{"compound": "zinc-blende GaP", "space_group": "F-43m", "system": "Cd on Ga's site next to O on P's site, charge -1, spin 1/2, about C3v symmetry, nucleus: Ga with 4 P at 2.36 to 2.38 Å, 4.0 Å from the atom with the most spin, mean of 6 alike", "method": "PBEsol on HSE06 geometries", "remark": "this charge is never the stable one; probably depends on the cell's size", "local spin population from Voronoi analysis [electrons]": 0.016}
{"compound": "monoclinic hafnium oxide", "space_group": "No. 14", "system": "substitutional Sc impurity at the Hf site complexed with a substitutional Y impurity at the Hf site, charge -1, spin 1/2, about C1 symmetry, nucleus: O with 3 Hf at 2.04 to 2.18 Å, 2.7 Å from the atom with the most spin", "method": "r2SCAN on HSE06 geometries", "remark": "this charge is never the stable one", "local spin population from Voronoi analysis [electrons]": 0.065}
{"compound": "4H-silicon carbide", "space_group": "No. 186", "system": "substitutional Cl impurity at the C site complexed with a substitutional Sc impurity at the Si site, 4H polytype, charge -1, spin 1/2, on the hexagonal site of C and the quasi-cubic site of Si, about C1 symmetry, nucleus: C with 4 Si at 1.88 to 1.89 Å, 4.38 Å from the atom with the most spin", "method": "r2SCAN on HSE06 geometries", "local spin population from Voronoi analysis [electrons]": 0.015}
{"compound": "ordered Hf₀.₅Zr₀.₅O₂", "space_group": "No. 7", "system": "substitutional C impurity at the O site complexed with a substitutional Y impurity at the Zr site, polar orthorhombic phase, Hf and Zr in alternate (001) planes, charge 0, spin 1/2, on the O site with 2 Hf and 1 Zr at a mean 2.11 Å, about C1 symmetry, nucleus: Hf with 6 O at 2.05 to 2.24 Å and 1 C at 2.17 Å, 2.17 Å from the atom with the most spin", "method": "r2SCAN on HSE06 geometries", "remark": "this charge is never the stable one", "local spin population from Voronoi analysis [electrons]": -0.009}
{"compound": "monoclinic zirconia", "space_group": "No. 14", "system": "substitutional Si impurity at the Zr site complexed with a substitutional Ta impurity at the Zr site, charge 0, spin 1/2, about C1 symmetry, nucleus: Ta with 7 O at 1.95 to 2.27 Å, part of the defect, 3.74 Å from the atom with the most spin", "method": "HSE06", "remark": "this charge is never the stable one", "local spin population from Voronoi analysis [electrons]": 0.010, "integrated s spin density inside the atomic PAW sphere [electrons]": 0.001, "atomic d spin population ρd (PAW sphere) [electrons]": 0.010}
{"compound": "diamond cubic silicon", "system": "substitutional C complexed with substitutional Te, charge +1, spin 1/2, about C3v symmetry, nucleus: C with 3 Si at 1.92 Å, part of the defect and with the most spin", "method": "r2SCAN on HSE06 geometries", "remark": "sensitive to the k-mesh", "local spin population from Voronoi analysis [electrons]": 0.579}
{"compound": "rutile titanium dioxide", "space_group": "No. 136", "system": "substitutional Co impurity at the Ti site, charge +2, spin 3/2, about Cs symmetry, nucleus: Ti with 6 O at 1.82 to 2.17 Å, 2.17 Å from the atom with the most spin", "method": "HSE06", "remark": "a lower, rearranged state exists", "local spin population from Voronoi analysis [electrons]": -0.030, "integrated s spin density inside the atomic PAW sphere [electrons]": -0.002, "p-orbital spin population in the atom's PAW sphere [electrons]": -0.005, "atomic d spin population ρd (PAW sphere) [electrons]": -0.026}
{"compound": "w-aluminum nitride", "system": "substitutional Ga impurity at the Al site complexed with a substitutional Li impurity at the Al site, charge 0, spin 1, about Cs symmetry, nucleus: Al with 4 N at 1.86 to 1.89 Å, 1.89 Å from the atom with the most spin, mean of 2 alike", "method": "DD-PBE0 on HSE06 geometries", "local spin population from Voronoi analysis [electrons]": -0.002}
{"compound": "low quartz (silica)", "system": "substitutional Hf impurity at the Si site complexed with a substitutional Hf impurity at the Si site, charge -1, spin 1/2, about C1 symmetry, nucleus: Hf with 4 O at 1.95 to 1.98 Å, part of the defect and with the most spin", "method": "DD-PBE0 on HSE06 geometries", "local spin population from Voronoi analysis [electrons]": 0.400}
{"compound": "α-alumina", "space_group": "No. 167", "system": "substitutional Tc impurity at the Al site, charge +3, spin 1/2, about C1 symmetry, nucleus: Al with 6 O at 1.84 to 1.95 Å, 3.35 Å from the atom with the most spin", "method": "HSE06", "local spin population from Voronoi analysis [electrons]": 0.004, "integrated s spin density inside the atomic PAW sphere [electrons]": 0.001, "p-orbital spin population in the atom's PAW sphere [electrons]": 0.002, "atomic d spin population ρd (PAW sphere) [electrons]": 0.001}
{"compound": "zirconium silicate", "space_group": "No. 141", "system": "substitutional N impurity at the O site complexed with a substitutional P impurity at the Si site, charge -1, spin 1/2, about C1 symmetry, nucleus: Si with 4 O at 1.61 to 1.63 Å, 3.68 Å from the atom with the most spin", "method": "PBEsol on HSE06 geometries", "remark": "this charge is never the stable one", "local spin population from Voronoi analysis [electrons]": 0.004}
{"compound": "hafnium silicate", "space_group": "No. 141", "system": "substitutional N impurity at the O site complexed with a Si antisite on the Hf site, charge 0, spin 1/2, about Cs symmetry, nucleus: Si with 3 O at 1.63 to 1.64 Å and 1 N at 1.78 Å, 1.78 Å from the atom with the most spin", "method": "DD-PBE0 on HSE06 geometries", "local spin population from Voronoi analysis [electrons]": 0.013}
{"compound": "beta-silicon nitride", "system": "Si antisite on the N site complexed with a substitutional Ti impurity at the Si site, charge +3, spin 1, on the N site with 3 Si at a mean 1.74 Å, about Cs symmetry, nucleus: Si with 3 N at 1.70 to 1.75 Å, 2.71 Å from the atom with the most spin, mean of 2 alike", "method": "DD-PBE0 on HSE06 geometries", "local spin population from Voronoi analysis [electrons]": 0.047}
{"compound": "cubic diamond (carbon)", "system": "substitutional Ge complexed with substitutional S, charge -1, spin 1/2, about Cs symmetry, nucleus: C with 4 C at 1.51 to 1.59 Å, 4.17 Å from the atom with the most spin, mean of 2 alike", "method": "r2SCAN on HSE06 geometries", "local spin population from Voronoi analysis [electrons]": 0.012}
{"compound": "c-indium oxide", "system": "substitutional Mg impurity at the In site complexed with a substitutional Ti impurity at the In site, charge +1, spin 1/2, on the In site with 6 O at a mean 2.18 Å and the In site with 6 O at a mean 2.19 Å, about C1 symmetry, nucleus: Ti with 6 O at 1.93 to 2.06 Å, part of the defect, 1.93 Å from the atom with the most spin", "method": "PBEsol on HSE06 geometries", "remark": "a lower, rearranged state exists", "local spin population from Voronoi analysis [electrons]": -0.038}
{"compound": "A-type lanthanum oxide", "system": "substitutional Y impurity at the La site complexed with a substitutional Zr impurity at the La site, charge 0, spin 1/2, about Cs symmetry, nucleus: La with 7 O at 2.34 to 2.77 Å, 6.46 Å from the atom with the most spin, mean of 2 alike", "method": "DD-PBE0 on HSE06 geometries", "remark": "this charge is never the stable one", "local spin population from Voronoi analysis [electrons]": 0.004}
{"compound": "zinc-blende GaAs", "space_group": "F-43m", "system": "Zr on Ga's site, charge 0, spin 1/2, about D2 symmetry, nucleus: Zr with 4 As at 2.61 Å, part of the defect and with the most spin", "method": "HSE06", "local spin population from Voronoi analysis [electrons]": 0.736, "integrated s spin density inside the atomic PAW sphere [electrons]": 0.046, "p-orbital spin population in the atom's PAW sphere [electrons]": -0.003, "atomic d spin population ρd (PAW sphere) [electrons]": 0.432}
{"compound": "zinc-blende indium phosphide", "system": "substitutional O impurity at the P site complexed with a substitutional S impurity at the P site, charge +1, spin 1/2, about Cs symmetry, nucleus: P with 4 In at 2.55 to 2.58 Å, 2.58 Å from the atom with the most spin, mean of 2 alike", "method": "HSE06", "remark": "this charge is never the stable one", "local spin population from Voronoi analysis [electrons]": 0.048, "integrated s spin density inside the atomic PAW sphere [electrons]": 0.006, "p-orbital spin population in the atom's PAW sphere [electrons]": 0.022, "atomic d spin population ρd (PAW sphere) [electrons]": 0.001}
{"compound": "diamond-cubic Ge", "space_group": "Fd-3m", "system": "Cd on Ge's site, at the measured lattice, charge 0, spin 1, about C3v symmetry, nucleus: Ge with 4 Ge at 2.45 Å, 6.12 Å from the atom with the most spin, mean of 6 alike", "method": "r2SCAN on HSE06 geometries", "remark": "probably depends on the cell's size; sensitive to the k-mesh", "local spin population from Voronoi analysis [electrons]": 0.018}
{"compound": "zinc-blende SiGe", "space_group": "F-43m", "system": "interstitial Mn, an ordered alloy, charge 0, spin 3/2, about C3v symmetry, nucleus: Si with 4 Ge at 2.38 to 2.40 Å, 4.64 Å from the atom with the most spin, mean of 3 alike", "method": "r2SCAN on HSE06 geometries", "remark": "the ground state is unsure", "local spin population from Voronoi analysis [electrons]": 0.000}